DFT results

compound & system & functional & remark & result \\
\hline
formation of dissolved [Ni(C$_4$H$_4$O$_4$)(H$_2$O)$_5$] from [Ni(H$_2$O)$_6$]²⁺ and C$_4$H$_4$O$_4$²⁻ in water with release of H$_2$O & ligand, in any protonation state: succinate & ωB97M-V/SMD//B3LYP-D4 with 12 explicit outer waters & this method missed its lab check; the method's mean absolute error on like measurements is 1.8 log units & log10 of the association constant at 25 °C 7.0; standard Gibbs free energy of reaction at 25 °C -39.8 kJ mol⁻¹ \\
the aqueous equilibrium [Ru(H2O)6]³⁺ + C2H7NO ⇌ [Ru(C2H7NO)(H2O)4]³⁺ + 2 H2O & ligand, in any protonation state: ethanolamine & r2SCAN-D4/SMD//B3LYP-D4 with no outer waters & the same calculation in ωB97M-V/SMD missed its lab check; the method's mean absolute error on like measurements is 8.8 log units & log10 of the association constant at 25 °C 16.2 \\
the aqueous equilibrium [Bi(H2O)8]³⁺ + HPO4²⁻ ⇌ [Bi(H2PO4)(OH)(H2O)4]⁺ + 3 H2O & ligand, in any protonation state: phosphate & ωB97M-V/SMD//B3LYP-D4 with 12 explicit outer waters & this method missed its lab check; the method's mean absolute error on like measurements is 1.8 log units & log10 of the association constant at 25 °C 5.6; standard Gibbs free energy of reaction at 25 °C -31.8 kJ mol⁻¹ \\
[Au(H$_2$O)$_4$]³⁺ + C$_2$H$_3$O$_2$⁻ ⇌ [Au(C$_2$H$_4$O$_2$)(OH)(H$_2$O)$_2$]²⁺ + H$_2$O in water & ligand, in any protonation state: acetate & ωB97M-V/SMD//B3LYP-D4 with no outer waters & this method missed its lab check; the method's mean absolute error on like measurements is 8.1 log units & log10 of the association constant at 25 °C 27.3; standard Gibbs free energy of reaction at 25 °C -156.0 kJ mol⁻¹ \\
complexation reaction [TiCl$_4$(H$_2$O)$_2$] + Cl⁻ ⇌ [TiCl$_5$(H$_2$O)]⁻ + H$_2$O in aqueous solution & - & PBE0-D3(BJ)/SMD//B3LYP-D4 with no outer waters & the same calculation in ωB97M-V/SMD missed its lab check; the method's mean absolute error on like measurements is 8.8 log units & log10 of the association constant at 25 °C 6.5 \\
[Fe(H$_2$O)$_6$]³⁺ + C$_3$H$_3$N$_2$⁻ ⇌ [Fe(C$_3$H$_4$N$_2$)(OH)(H$_2$O)$_4$]²⁺ + H$_2$O in water & ligand, in any protonation state: imidazole & ωB97M-V/C-PCM//B3LYP-D4 with no outer waters & the same calculation in ωB97M-V/SMD missed its lab check & log10 of the association constant at 25 °C 40.6 \\
[Zn(C$_2$H$_8$N$_2$)(H$_2$O)$_4$]²⁺ + C$_2$H$_8$N$_2$ = [Zn(C$_2$H$_8$N$_2$)$_2$(H$_2$O)$_2$]²⁺ + 2 H$_2$O (aqueous) & ligand, in any protonation state: ethylenediamine & DLPNO-CCSD(T)/CBS//B3LYP-D4 plus ωB97M-V/SMD solvation with no outer waters & the same calculation in ωB97M-V/SMD missed its lab check; the method's mean absolute error on like measurements is 9.5 log units & log10 of the association constant at 25 °C 10.4 \\
complex-formation equilibrium Cu(H$_2$O)$_4$⁺ + C$_2$O$_4$²⁻ = Cu(C$_2$O$_4$)(H$_2$O)⁻ + 3 H$_2$O in aqueous medium & ligand, in any protonation state: oxalate & r2SCAN-D4/SMD//B3LYP-D4 with no outer waters & the same calculation in ωB97M-V/SMD missed its lab check; the method's mean absolute error on like measurements is 8.8 log units & log10 of the association constant at 25 °C 11.5 \\
the aqueous equilibrium [CdF3(H2O)2]⁻ + F⁻ ⇌ [CdF4]²⁻ + 2 H2O & - & r2SCAN-D4/SMD//B3LYP-D4 with no outer waters & the same calculation in ωB97M-V/SMD missed its lab check; the method's mean absolute error on like measurements is 8.8 log units & log10 of the association constant at 25 °C 8.0 \\
the aqueous equilibrium [Fe(NH3)4(H2O)2]³⁺ + NH3 ⇌ [Fe(NH3)5(H2O)]³⁺ + H2O & - & ωB97M-V/SMD//B3LYP-D4 with no outer waters & this method missed its lab check; the method's mean absolute error on like measurements is 8.1 log units & log10 of the association constant at 25 °C 4.7; standard Gibbs free energy of reaction at 25 °C -26.8 kJ mol⁻¹ \\
the aqueous equilibrium [Cd(HO2)(H2O)5]⁺ + HO2⁻ ⇌ [Cd(HO2)2(H2O)5] & ligand, in any protonation state: peroxide & ωB97M-V/SMD//B3LYP-D4 with 12 explicit outer waters & this method missed its lab check; the method's mean absolute error on like measurements is 1.8 log units & log10 of the association constant at 25 °C 1.6; standard Gibbs free energy of reaction at 25 °C -9.0 kJ mol⁻¹ \\
[In(H$_2$O)$_6$]³⁺(aq) + C$_6$H$_4$O$_2$²⁻(aq) ⇌ [In(C$_6$H$_4$O$_2$)(H$_2$O)$_4$]⁺(aq) + 2 H$_2$O & ligand, in any protonation state: catecholate & ωB97M-V/SMD//B3LYP-D4 with no outer waters & this method missed its lab check; the method's mean absolute error on like measurements is 8.1 log units & log10 of the association constant at 25 °C 38.8; standard Gibbs free energy of reaction at 25 °C -221.2 kJ mol⁻¹ \\
reaction of aqueous [Pb(H$_2$O)$_6$]2+ with F- to form [PbF(H$_2$O)$_3$]+ and 3 H$_2$O & - & PBE0-D3(BJ)/SMD//B3LYP-D4 with no outer waters & the same calculation in ωB97M-V/SMD missed its lab check; the method's mean absolute error on like measurements is 8.8 log units & log10 of the association constant at 25 °C 17.7 \\
reaction [Au(H$_2$O)$_2$]⁺ + C$_2$H$_4$NO$_2$⁻ ⇌ [Au(C$_2$H$_4$NO$_2$)(H$_2$O)] + H$_2$O in water & ligand, in any protonation state: glycinate & DLPNO-CCSD(T)/CBS//B3LYP-D4 plus ωB97M-V/SMD solvation with no outer waters & the same calculation in ωB97M-V/SMD missed its lab check; the method's mean absolute error on like measurements is 9.5 log units & log10 of the association constant at 25 °C 17.6 \\
complex formation equilibrium N$_2$H$_4$ + [Zn(H$_2$O)$_6$]²⁺ ⇌ [Zn(N$_2$H$_4$)(H$_2$O)$_5$]²⁺ + H$_2$O in aqueous medium & ligand, in any protonation state: hydrazine & ωB97M-V/SMD//B3LYP-D4 with 12 explicit outer waters & this method missed its lab check; the method's mean absolute error on like measurements is 1.8 log units & log10 of the association constant at 25 °C 1.2; standard Gibbs free energy of reaction at 25 °C -6.7 kJ mol⁻¹ \\
[Fe(H$_2$O)$_6$]³⁺ + NCS⁻ ⇌ [Fe(NCS)(H$_2$O)$_5$]²⁺ + H$_2$O in water & ligand, in any protonation state: thiocyanate & ωB97M-V/C-PCM//B3LYP-D4 with no outer waters & the same calculation in ωB97M-V/SMD missed its lab check & log10 of the association constant at 25 °C 14.6 \\
reaction [Ru(NH$_2$OH)(H$_2$O)$_5$]³⁺ + NH$_2$OH ⇌ [Ru(NH$_2$OH)$_2$(H$_2$O)$_4$]³⁺ + H$_2$O in aqueous solution & ligand, in any protonation state: hydroxylamine & ωB97M-V/SMD//B3LYP-D4 with no outer waters & this method missed its lab check; the method's mean absolute error on like measurements is 8.1 log units & log10 of the association constant at 25 °C 8.7; standard Gibbs free energy of reaction at 25 °C -49.4 kJ mol⁻¹ \\
complexation reaction [NbF$_5$(H$_2$O)$_2$] + F⁻ ⇌ [NbF$_6$(H$_2$O)]⁻ + H$_2$O in aqueous solution & - & PBE0-D3(BJ)/SMD//B3LYP-D4 with 12 explicit outer waters & the same calculation in ωB97M-V/SMD missed its lab check; the method's mean absolute error on like measurements is 2.2 log units & log10 of the association constant at 25 °C 4.1 \\
complexation equilibrium [Pb(NH$_3$)$_2$(H$_2$O)$_2$]²⁺ + NH$_3$ ⇄ [Pb(NH$_3$)$_3$(H$_2$O)$_2$]²⁺ in water & - & r2SCAN-D4/SMD//B3LYP-D4 with no outer waters & the same calculation in ωB97M-V/SMD missed its lab check; the method's mean absolute error on like measurements is 8.8 log units & log10 of the association constant at 25 °C 2.1 \\
the aqueous equilibrium [Pb(NH3)5]²⁺ + NH3 ⇌ [Pb(NH3)6]²⁺ & - & ωB97M-V/SMD//B3LYP-D4 with 12 explicit outer waters plus a DLPNO-CCSD(T) correction found without them & the same calculation in ωB97M-V/SMD missed its lab check; the method's mean absolute error on like measurements is 2.3 log units; a species often fell apart among outer waters & log10 of the association constant at 25 °C -3.4 \\
aqueous complex formation ([Sn(H$_2$O)$_5$]^2+ + HPO$_4$^2- = [Sn(HPO$_4$)(H$_2$O)$_3$] + 2 H$_2$O) & ligand, in any protonation state: phosphate & PBE0-D3(BJ)/SMD//B3LYP-D4 with no outer waters & the same calculation in ωB97M-V/SMD missed its lab check; the method's mean absolute error on like measurements is 8.8 log units & log10 of the association constant at 25 °C 21.8 \\
aqueous complex-formation reaction La(HO$_2$)$_2$(H$_2$O)$_5$⁺ + HO$_2$⁻ = La(HO$_2$)$_3$(H$_2$O)$_3$⁰ + 2 H$_2$O & ligand, in any protonation state: peroxide & PBE0-D3(BJ)/SMD//B3LYP-D4 with 12 explicit outer waters & the same calculation in ωB97M-V/SMD missed its lab check; the method's mean absolute error on like measurements is 2.2 log units & log10 of the association constant at 25 °C 2.8 \\
aqueous complex formation ([Ni(H$_2$O)$_6$]^2+ + C$_3$H$_2$O$_4$^2- = [Ni(C$_3$H$_2$O$_4$)(H$_2$O)$_4$] + 2 H$_2$O) & ligand, in any protonation state: malonate & ωB97M-V/SMD//B3LYP-D4 with 12 explicit outer waters & this method missed its lab check; the method's mean absolute error on like measurements is 1.8 log units & log10 of the association constant at 25 °C 6.4; standard Gibbs free energy of reaction at 25 °C -36.6 kJ mol⁻¹ \\
aqueous complex formation ([Cu(H$_2$O)$_6$]^2+ + C$_4$H$_2$O$_4$^2- = [Cu(C$_4$H$_2$O$_4$)(H$_2$O)$_3$] + 3 H$_2$O) & ligand, in any protonation state: maleate & r2SCAN-D4/SMD//B3LYP-D4 with 12 explicit outer waters & the same calculation in ωB97M-V/SMD missed its lab check; the method's mean absolute error on like measurements is 1.9 log units & log10 of the association constant at 25 °C 7.0 \\
formation of [FeF$_4$(H$_2$O)$_2$]²⁻ from [FeF$_3$(H$_2$O)$_3$]⁻ and F⁻ with loss of H$_2$O in aqueous solution & - & r2SCAN-D4/SMD//B3LYP-D4 with 12 explicit outer waters & the same calculation in ωB97M-V/SMD missed its lab check; the method's mean absolute error on like measurements is 1.9 log units; a structure keeps a stray imaginary mode & log10 of the association constant at 25 °C -3.7 \\
the aqueous equilibrium [Pt(H2O)4]²⁺ + C2H7NO ⇌ [Pt(C2H7NO)(H2O)2]²⁺ + 2 H2O & ligand, in any protonation state: ethanolamine & ωB97M-V/SMD//B3LYP-D4 with 12 explicit outer waters plus a DLPNO-CCSD(T) correction found without them & the same calculation in ωB97M-V/SMD missed its lab check; the method's mean absolute error on like measurements is 2.3 log units & log10 of the association constant at 25 °C 15.8 \\
Cl⁻ binding to [CrCl$_2$(H$_2$O)$_4$]⁺ in water (giving [CrCl$_3$(H$_2$O)$_3$] + H$_2$O) & - & LC-ωPBE-D3(BJ)/SMD//B3LYP-D4 with no outer waters & the same calculation in ωB97M-V/SMD missed its lab check; the method's mean absolute error on like measurements is 8.8 log units & log10 of the association constant at 25 °C 8.6 \\
aqueous-phase conversion of [CeCl(H2O)7]³⁺ to [CeCl2(H2O)6]²⁺ by coordination of Cl⁻ and loss of H2O & - & ωB97M-V/SMD//B3LYP-D4 with 12 explicit outer waters & this method missed its lab check; the method's mean absolute error on like measurements is 1.8 log units & log10 of the association constant at 25 °C -1.6; standard Gibbs free energy of reaction at 25 °C 9.2 kJ mol⁻¹ \\
the aqueous equilibrium [NiCl(H2O)5]⁺ + Cl⁻ ⇌ [NiCl2(H2O)4] + H2O & - & PBE0-D3(BJ)/SMD//B3LYP-D4 with no outer waters & the same calculation in ωB97M-V/SMD missed its lab check; the method's mean absolute error on like measurements is 8.8 log units & log10 of the association constant at 25 °C 5.8 \\
the aqueous equilibrium [Ga(HO2)(H2O)5]²⁺ + HO2⁻ ⇌ [Ga(HO2)2(H2O)4]⁺ + H2O & ligand, in any protonation state: peroxide & r2SCAN-D4/SMD//B3LYP-D4 with no outer waters & the same calculation in ωB97M-V/SMD missed its lab check; the method's mean absolute error on like measurements is 8.8 log units & log10 of the association constant at 25 °C 18.0 \\
aqueous equilibrium [LaCl(H2O)7]²⁺ + Cl⁻ ⇌ [LaCl2(H2O)7]⁺ & - & ωB97M-V/SMD//B3LYP-D4 with no outer waters & this method missed its lab check; the method's mean absolute error on like measurements is 8.1 log units & log10 of the association constant at 25 °C 4.1; standard Gibbs free energy of reaction at 25 °C -23.5 kJ mol⁻¹ \\
reaction of [Ca(H$_2$O)$_9$]²⁺ with NO$_3$⁻ in water to give [Ca(NO$_3$)(H$_2$O)$_6$]⁺ and 3 H$_2$O & ligand, in any protonation state: nitrate & ωB97M-V/C-PCM//B3LYP-D4 with no outer waters & the same calculation in ωB97M-V/SMD missed its lab check & log10 of the association constant at 25 °C 4.8 \\